Simulation summary

| Formula | Space group | Method | Theoretical electronic band gap [eV] |
|---|---|---|---|
| AgGa3P2Se2 | P-4m2 | PBEsol+D3(BJ) | 0.5 |